Computed values

Task: estimate the HSE06 result for the In–H complex (In(Hf)–Hᵢ) in monoclinic HfO₂ (space group P2₁/c, monoclinic) (charge -1, spin 1/2, about C1 symmetry, nucleus: Hf with 7 O at 2.04 to 2.24 Å, 3.54 Å from the atom with the most spin) (remark: this charge is never the stable one).
Answer: N↑ − N↓ in the atom's Voronoi cell 0.011 electrons and Nd↑ − Nd↓ in the atom's PAW sphere 0.010 electrons